First-principles data

Ti3SnSi4S16 in I-4m2
functional: PBE0
remark: doubtful: it includes the strain energy of another functional's geometry
energy of mixing from SnSiS4 and TiSiS4 in the P-4m2 structure: 0.842 meV/atom